With LDA+U, we obtain for Sr₂UNiO₆ in Fm3̄m a magnetic moment per atom of 0.2 μB/atom.

With LDA, we obtain for VSb3Te8 in R-3m a magnetic moment per atom of 0.1 μB/atom.

Calculations on CrAl in Fd3̄m with r2SCAN yield a magnetic moment per atom of 0.0 μB/atom.

With TASK, we obtain for MnPd3PtNi3 in P-4m2 (remark: doubtful) a magnetic moment per atom of 0.9 μB/atom.

With mBEEF, we obtain for Fe3Ni5 in P4/mmm a magnetic moment per atom of 1.5 μB/atom.

With HISS, we obtain for DyHO₂ in P2₁/m a magnetic moment per atom of 1.2 μB/atom.

With r2SCAN, we obtain for CoPt3Mn4 in C2/m (remark: not the ground state) a magnetic moment per atom of 2.3 μB/atom.

With HSE06, we obtain for PbSb2O6-type NiSb₂O₆ (at 3 GPa) a magnetic moment per atom of 0.2 μB/atom.

Calculations on Fe₃Pt in Immm with LDA yield a magnetic moment per atom of 2.1 μB/atom. Measurements on Fe3Pt (Cu3Au (L1_2) type, ordered, Pm-3m) find a saturation moment per atom of 2.2 μB (extrapolated to 0 K, magnetization).

Calculations on InNiGaF₆ in P312 with r2SCAN+rVV10 yield a magnetic moment per atom of 0.2 μB/atom.

Calculations on Sm₂NiSnO₆ in P4/mmm with PBEsol yield a magnetic moment per atom of 1.1 μB/atom.

With LDA, we obtain for MnPb₂ in I4/mcm (remark: not the ground state) a magnetic moment per atom of 0.9 μB/atom.

With HSE06, we obtain for L21 NbCo₂Al a magnetic moment per atom of 0.5 μB/atom. In experiments on it, the saturation moment per atom is 0.338 μB (L2_1).

With PBEsol, we obtain for MnTl₁₂ in Im3̄ a magnetic moment per atom of 0.3 μB/atom.

Calculations on Co3CuAl4 in P3m1 (on the lattice of Co3CuIn4) with HISS (remark: doubtful: a control may not isolate what it is meant to, or may not be quite as described) yield a magnetic moment per atom of 0.8 μB/atom.

With r2SCAN, we obtain for Mn₅Ga₂Ge in I4̄m2 (+2% biaxial strain in the (001) plane) (remark: not the ground state) a magnetic moment per atom of 0.0 μB/atom.